{"formula": "H–Si(110) (every top-layer Si singly H-terminated)", "case": "reaction Si-H* + PH2(tBu) → Si-PH(tBu)* + H2 (PH2(tBu) = (tert-butyl)phosphine), supercell area 1.25 nm², p_gas = 10 Pa", "xc": "transition-state theory on optB88-vdW//r²SCAN+rVV10", "remark": "r2SCAN+rVV10 missed its lab check on sticking probabilities; with estimated vibrations", "Arrhenius activation energy of the surface reaction starting from the adsorbed state at 250 °C [eV]": 1.90, "common logarithm of the forward reaction rate coefficient (per second, from the adsorbed state) at 250 °C": -6.3, "decadic logarithm of the reverse reaction rate constant, k in s⁻¹, at 250 °C": -5.5, "base-10 logarithm of the reactive sticking coefficient, 250 °C": -19.2}
{"formula": "Al(C2H5)Br2(ads) → Al(C2H5)Br(ads) + Br(ads) on Al-terminated Al3Ta(110)", "xc": "optB88-vdW//rev-vdW-DF2", "remark": "this method puts whole depositions too far uphill", "reaction energy at infinite separation of the adsorbed species [eV]": 0.38}